Calculations on Sc3C (space group Immm, No. 71) with r2SCAN yield a Debye temperature Θ_D from the average sound velocity of 493.0 K. With HSE06, we obtain for a (11-20)-cut slab of Li2TlAsI6 (approximately 11 Å thick, indexed in the unit cell of the ordered structure) a calculated electronic band gap of 2.33 eV. Calculations on the (100) facet of V2PtNi8 (space group C2/m, No. 12) (12.4 Å thick) with PBEsol yield a surface formation energy of 3.13 J/m². Calculations on a Va_Te^{0} center (site 2 of 2) in Li2In2STe3 (space group C2, No. 5) (32 atoms per supercell, pure elements as reference) with r2SCAN yield a defect formation energy of 2.06 eV. With PBEsol, we obtain for the (100) facet of TaWO4 (space group Pmn2_1, No. 31) (8.3 Å thick) (remark: doubtful: this method may have relaxed the cell to another structure than the given one) a surface formation energy of 1.55 J/m². Calculations on NbPtSi (space group Pnma, No. 62) with WC yield a density of electronic states g(E) within roughly 0.4 eV on either side of the Fermi level of 0.576 states/eV per atom. With r²SCAN+SOC, we obtain for MgHf2Ir3 (space group P4/mmm, No. 123) (remark: doubtful) a density of electronic states g(E) within roughly 0.2 eV on either side of the Fermi level of 0.388 states/eV per atom. Calculations on the (010) surface of CoPt6Ni5 (space group Cmmm) (11.4 Å film) with PBEsol yield a net spin moment of 0.64 Bohr magnetons per atom. Calculations on the (100) facet of CaMgCu (space group Pbcm, No. 57) (11.4 Å thick) with PBEsol (remark: doubtful) yield a density of electronic states g(E) within roughly 0.2 eV on either side of the Fermi level of 0.572 states/eV per atom. With r2SCAN, we obtain for Ti2MnRh2CoAl2 (space group P-4m2, No. 115) an a of 4.198 Å and a unit-cell edge length c of 5.952 Å. Calculations on an isolated sheet of germanous oxide (GeO) (space group Imm2, No. 44) (1L) with MVS yield a conduction band minimum below the vacuum level of 3.09 eV. Calculations on the (10-10) facet of Sc3Cu3SiGe2 (space group P-62m, No. 189) (22.2 Å thick) with vdW-DF3-opt2 (remark: doubtful: it includes the strain energy of another functional's geometry) yield a surface formation energy of 1.89 J/m².